First-principles data

With r²SCAN, we obtain for InGaZnO4 (R3m) with Sb on 25% of the Ga sites (3.1×10²¹ cm⁻³) (crystal with Ga and Zn in separate layers, periodic array of neutral dopants, at the undoped r2SCAN lattice, site symmetry 3m) (remark: not checked against measurements) an average bond length around Sb of 2.122 Å, a shortest bond length around Sb of 2.055 Å, a longest Sb nearest-neighbor bond length of 2.333 Å, a displacement of the Sb atom from its ideal lattice site of 0.11 Å and an average nearest-neighbor distance of the replaced atom in the undoped crystal of 1.932 Å.
Calculations on bulk ZnO (P63mc) in which antimony occupies 6.25% of the zinc positions (impurity density 2.6×10²¹ cm⁻³) (periodic array of neutral dopants, at the undoped r2SCAN lattice, site symmetry 1) with r²SCAN (remark: not checked against measurements; another form is close in energy, and other methods may prefer it) yield an average bond length around Sb of 2.176 Å, a shortest bond length around Sb of 1.984 Å, a longest Sb nearest-neighbor bond length of 2.704 Å, a displacement of the Sb atom from its ideal lattice site of 0.42 Å, an average nearest-neighbor distance of the replaced atom in the undoped crystal of 1.973 Å and a mean normal strain (εxx + εyy + εzz)/3 on freeing the cell of 0.855 %.
Calculations on Si (Fd-3m) with Sb on 3.12% of the Si sites (1.5×10²¹ cm⁻³) (periodic array of neutral dopants, at the undoped r2SCAN lattice, site symmetry -43m) with r²SCAN (remark: not checked against measurements) yield an average bond length around Sb of 2.560 Å, a displacement of the Sb atom from its ideal lattice site of 0.00 Å and an average nearest-neighbor distance of the replaced atom in the undoped crystal of 2.357 Å.
With r²SCAN, we obtain for bulk SiGe (F-43m) in which 0.926% of the silicon sites are occupied by antimony (impurity density 2.2×10²⁰ cm⁻³) (ordered alloy, periodic array of neutral dopants, at the undoped r2SCAN lattice, site symmetry -43m) (remark: not checked against measurements) an average bond length around Sb of 2.616 Å, a displacement of the Sb atom from its ideal lattice site of 0.00 Å and an average nearest-neighbor distance of the replaced atom in the undoped crystal of 2.402 Å.